Simulation summary

Crystal, Symmetry, System, Method, Remark, Result
ZnC₄H₄Se₂S₂, "C2, #5", -, DFT (PBEsol), -, "orientationally averaged electronic relative permittivity εr,∞ 4.186; isotropically averaged refractive index n(λ → ∞) 2.046"
In₂GaAlSb₄, "P4̄m2, #115", -, DFT (PBEsol), -, Hill shear modulus 23.49 GPa; E_Hill 60.24 GPa; second-order elastic constant C11 81.17 GPa; second-order elastic constant C12 22.98 GPa; second-order elastic constant C13 35.21 GPa; second-order elastic constant C33 65.88 GPa
Co₅NiAl₂, "I4/mmm, #139", -, MEAM (force field), -, Hill shear modulus 109.5 GPa; E_Hill 278.5 GPa; largest normal-mode wavenumber at the simulation cell's Brillouin-zone center 345.8 1/cm; polycrystalline Poisson's ratio ν (Hill average) 0.272; longitudinal wave velocity of the polycrystalline aggregate 6.983 km s⁻¹; transverse elastic wave velocity in the polycrystal 3.909 km s⁻¹
TiNb₂TaC₄, "Pmmm, #47", -, DFT (LDA), -, DOS within ~0.2 eV of EF 0.353 states/eV per atom
Y₂Sc₂GaN₅, "Immm, #71", on the lattice of Y2Sc2InN5, DFT (LDA), -, theoretical E_gap 0.39 eV
Ba2MnZn2Sb2O2, I4/mmm, -, DFT (r2SCAN), -, DOS within ~0.2 eV of EF 0.045 states/eV per atom; spin polarisation in the vicinity of the Fermi level 54.64 %; highest spin magnetic moment among all atomic sites 4.270 μ_B
Al4Ga2N3P3, Cm, -, HSE06+D3(BJ), -, mixing enthalpy with respect to R3m Al₂NP and R3m Ga₂NP -2.402 meV per atom
TiTaNi₂Al₄, "Pmm2, #25", -1% uniaxial strain along [001], optPBE-vdW, -, mean atomic volume 14.7 Å³ per atom
TlNaS, "P4/nmm, #129", -, DFT (r2SCAN), -, ΔHf -0.80 eV atom⁻¹
Al₃PAs₂, "Imm2, #44", -, GFN1-xTB (tight binding), -, Hill shear modulus 31.73 GPa; E_Hill 82.44 GPa; polycrystalline Poisson's ratio ν (Hill average) 0.299; Vickers hardness (empirical model) 4.791 GPa; longitudinal wave velocity of the polycrystalline aggregate 5.732 km s⁻¹; transverse elastic wave velocity in the polycrystal 3.069 km s⁻¹
CsAuO₂, "C2/m, #12", -, hybrid DFT (HSE06), doubtful: two programs disagree under PBEsol, extinction coefficient at 193 nm 0.565
YAgS₂, "C2, #5", -, DFT (PBEsol), without LO-TO splitting, highest phonon wavenumber at q = 0 (without LO–TO splitting) 286 1/cm
MgYPt₂, "P4/mmm, #123", -, hybrid DFT (HSE06), -, ΔHf -1.13 eV atom⁻¹
Mg₃Sc₄Hf, "P4/mmm, #123", -, DFT (r2SCAN), -, mean atomic volume 23.4 Å³ per atom
BaMgGa₃, "I4̄m2, #119", -, MACE-MPA-0 (machine-learned potential), -, ΔHf -0.40 eV atom⁻¹
CdSn₃Se₄, "P4/mmm, #123", -, TM, -, DOS within ~0.2 eV of EF 0.090 states/eV per atom
IrPdO₄, "Cmmm, #65", "+2.25% biaxial strain in the (001) plane, other dimensions held", DFT (PBEsol), -, net magnetic moment μ 0.11 μ_B/atom
Ba3AsBr3, Pm-3m, -, DFT (PBEsol), -, lowest zone-center optical phonon frequency (negative if imaginary) 24.01 1/cm; birefringence n∥ − n⊥ relative to the optic axis 0.000
Li₂PbSe₃, "Imm2, #44", -, LAK, -, mean atomic volume 27.4 Å³ per atom
Ca₂MgSe₃, "P3̄m1, #164", -, SevenNet-0 (machine-learned potential), -, mean atomic volume 24.4 Å³ per atom
Hg3ZnSTe3, R3m, -, hybrid DFT (HSE06), -, mean atomic volume 31.1 Å³ per atom
Pt₂Ge₂TeS, "P2₁, #4", -, AM05, -, mean atomic volume 18.9 Å³ per atom
Na2BaSrP2, P-4m2, -, HISS, -, mean atomic volume 30.7 Å³ per atom
IrRhPt10, I4/mmm, -1.5% biaxial strain in the (001) plane, DFT (r2SCAN), -, unit-cell parameter a 3.858 Å; unit-cell parameter c 24.01 Å; mass per unit volume 20.87 g/cm^3; average nearest-neighbour interatomic distance 2.726 Å; shortest Rh–neighbor distance in the first coordination shell 2.723 Å; longest center-to-vertex distance in the Rh coordination polyhedron 2.728 Å